GGA-PBEsol gives Zr3Nb5Pd2 [Amm2, #38] (remark: doubtful: the cell and its end members may not have kept one structure) a mixing enthalpy with respect to Fmmm Nb4Pd and Fmmm Zr4Pd of 76.29 meV atom⁻¹.